formula & space group & functional & layer thickness between outermost nuclei [Å] & layer strain when freed [%] & layer spacing in the crystal [Å] & shortest contact between layers [Å] \\
\hline
SrNbP & P4/nmm & r²SCAN+rVV10 & 6.07 & 0.6 & 10.15 & 4.79 \\